Simulation summary

crystal  system  theory  WBI of the Ge–Ge bond to the leaving group  IAO-derived charge of the germanium center [e]  q$_{IAO}$(leaving Ge) [e]  Wiberg index of the developing Ge···F bond
transition state in the aqueous cleavage of the Ge-Ge bond of GeH3-GeH3 (a cluster model of germanium) by HF2⁻ with NH4⁺  3 further explicit waters, etchant at 1 mol/L, its parts already together, direct path with no adduct; at this point: Ge-F forms, Ge-Ge breaks and H transfer  ωB97M-V/SMD//B3LYP-D4  0.07  0.84  -0.16  0.54